Computed values

r2SCAN+rVV10 gives LiLa2NbO6 (space group P21/c) (+4.5% shear strain between [001] and [010]) a calculated band gap of 3.90 eV.
optB86b-vdW gives Y2Si (space group I4/mcm) a calculated band gap of 0.00 eV.
r²SCAN predicts that LaRu2GeP (space group I4mm) (+2% biaxial strain in the (001) plane) has a calculated band gap of 0.00 eV.
HSE06 gives RhAl (space group P4mm, No. 99) a calculated band gap of 0.00 eV.
r2SCAN+SOC gives Ti₂CuAl (space group Pmmm, No. 47) a calculated band gap of 0.00 eV.
PBEsol predicts that Hf₂CS (space group R3̄m, No. 166) has a calculated band gap of 0.00 eV.
DD-r2SCANH gives RbNa₂TeF (space group P4/mmm, No. 123) a calculated band gap of 3.21 eV.
MS2 predicts that Cu3Au-type VIr₃ has a calculated band gap of 0.00 eV.
HSE06 predicts that PtAg₃ (space group Pm3̄m, No. 221) ((111) biaxial strain, ε∥ = +2%, ε⊥ = 0) has a calculated band gap of 0.00 eV.
HSE06 gives Hg₄CdS₅ (space group I4̄m2, No. 119) a calculated band gap of 0.68 eV.
HISS+SOC gives MgIr₂In (space group P4/mmm, No. 123) a calculated band gap of 0.00 eV.
M08-SO gives KAuSe₂ (space group P4/mbm, No. 127) a calculated band gap of 3.64 eV.
r²SCAN gives Sr₃AsCl₃ (space group Pm3̄m, No. 221) a calculated band gap of 1.98 eV.
LDA (VWN) gives KNa₂P (space group Immm, No. 71) a calculated band gap of 0.81 eV.
AM05 gives HfSnO4 (space group Cmmm) (-0.75% biaxial strain in the (100) plane) a calculated band gap of 2.43 eV.
HSE06 gives CoPt₂Al₄ (space group R3̄m, No. 166) (-1.2% equibiaxial strain in (0001)) a calculated band gap of 0.00 eV.